Computed values

perovskite-type BaTiO3 in which sodium replaces 4 of the barium atoms and niobium replaces 4 of the titanium atoms in 8 formula units, one quasirandom cell, free-standing (stress-free), SG Cc (No. 9) / r2SCAN+rVV10 (remark: not checked against measurements) / ⟨Ba–X⟩ bond length: 2.812 Å / shortest Ba–ligand distance: 2.727 Å / ECN of Ba: 11.9 / largest deviation of Ba from its ideal lattice site: 0.11 Å / ⟨Na–X⟩ bond length: 2.707 Å / shortest Na–ligand distance: 2.437 Å